Calculated properties

[r2SCAN+U] trigonal UBaNaCl6 in P-31c: on-site magnetic moment m_U = 2.72 Bohr magnetons
[r2SCAN] monoclinic ZnAuNi in P2_1/m: ρλ along the worst axis = 11.9 ×10⁻¹⁶ Ω m²
[r2SCAN] monoclinic TlH2PO4 in P2_1/c: m_h* (6° from a*) = 1.9 m_0, b-axis hole effective mass = 2.4 m_0, hole mass 6° off the c-axis = 3.7 m_0
[r2SCAN] monoclinic PrAl3B4O12: G = 86.9 GPa, Young's modulus = 227 GPa, Poisson's ratio ν = 0.31, volumetric mass density = 4.10 g/cm3, inverse volume compressibility = 187 GPa, elastic anisotropy index Aᵁ = 0.54
[r2SCAN] Ti10BBi6 in P-31m: Ti 3d PDOS per atom integrated over occupied states = 3.0, barycentre of the filled part of the Ti 3d band referenced to the Fermi energy = -1.63 eV, B 2p PDOS per atom integrated over occupied states = 2.7, barycentre of the filled part of the B 2p band referenced to the Fermi energy = -2.62 eV, Bi 6s PDOS per atom integrated over occupied states = 1.6, barycentre of the filled part of the Bi 6s band referenced to the Fermi energy = -12.10 eV
[r2SCAN] monoclinic NpLiNaS3 in P2_1/m: mean Bader charge on sodium atoms = 0.86 e, mean Bader charge on lithium atoms = 0.91 e, mean Bader charge on neptunium atoms = 2.04 e, mean Bader charge on sulfur atoms = -1.27 e
[r2SCAN+rVV10] RbLiTlI3 in P21/m: mean Bader charge on rubidium atoms = 0.83 e, mean Bader charge on lithium atoms = 0.89 e, mean Bader charge on thallium atoms = 0.57 e, mean Bader charge on iodine atoms = -0.77 e
[r2SCAN+U+rVV10 shifted to the HSE06 gap] Ti7Br16 in P21/c: refractive index in the long-wavelength limit = 2.21, high-frequency dielectric constant = 4.87, n at 589 nm = 1.88, birefringence in the long-wavelength limit = 0.242, birefringence at 589 nm = 0.359, E_onset (direct absorption, α = 1/μm) = 1.21 eV